When GeSi5 (P2/c) is calculated with DFT (PBEsol), the computed E_gap is 0.41 eV.
When the (010) surface of Ru2CoNiGe4 (Cm) (7.5 Å film) is calculated with HSE06 hybrid DFT, the computed E_gap is 0.00 eV.
When CsRbNa4As2 (Pmm2) is calculated with r2SCAN meta-GGA, the computed E_gap is 0.50 eV.
When a (110) film of Ba3Zn2Ge4 (barium zinc germanide) (≈8-Å-thick layer with the outermost Zn substituted by Mg, indices in the ordered crystal's lattice basis) is calculated with HSE12s, the computed E_gap is 0.00 eV.